At the r²SCAN molecular dynamics level, one impact of a neutral 50 eV Ar atom on α-cristobalite SiO2(101) with 4.9 × 10¹⁴ F atoms/cm² (θ_i = 0°, b = 0.67 Å from F at +0.9 Å and 1.21 Å from Si at −0.6 Å relative to the top, T_slab = 0 K) (remark: one trajectory, not a mean) shows a maximum E_recoil over all F atoms of the slab of 10.38 eV.